## zirconium aluminum carbide Zr₃AlC in Pm-3m
DFT (LDA) results
atomic volume: 18 Å^3/atom

## ordered Mg₀.₇₅Zn₀.₂₅S in R-3m
DFT-HSE06 results
computed band-gap energy: 2.8 eV

## ErBa₂PO₆ in Fm-3m
MACE-MPA-0 (machine-learned potential) results
E_f: -2.9 eV atom⁻¹

## TiAg₂In intermetallic in F-43m, at the lattice parameters of ZrAg₂In
DFT-HSE06 results
computed band-gap energy: 0.0 eV

## BaHgZn₂Ga intermetallic in Imm2, pressurized to 2 GPa
MACE-MPA-0 (machine-learned potential) results
lowest q = 0 optical phonon frequency ν_opt (minus sign if imaginary): 44.67 cm^-1

## BaNiPF in P4/nmm, -0.8% biaxial strain in the (001) plane
DFT-HSE06 results
density of electronic states g(E) within roughly 0.2 eV on either side of the Fermi level: 0.283 states/eV per atom

## SrSbAs₂ in C2/m
r²SCAN+D3(BJ) results
atomic volume: 28 Å^3/atom

## scandium zirconium nitride ScZrN₂ in P4/mmm
DFT-PBEsol results
remark: without LO-TO splitting
maximum zone-center phonon frequency (no LO-TO splitting): 510 cm^-1